DFT results

formula & system & functional & remark & energy with respect to surface-adsorbed C [eV] \\
\hline
C absorbed interstitially just under the Si-terminated (111) surface of TiSi$_2$ (C54) & axes a < b < c, 1.5 C atoms/nm², most stable site 2.15 to 4.3 Å deep & BEEF-vdW on rescaled rev-vdW-DF2 geometries & the same calculation in rev-vdW-DF2 missed its lab check on pure metals; the clean surface is partly reconstructed; reference state: a host atom moved far off its site & 1.43 \\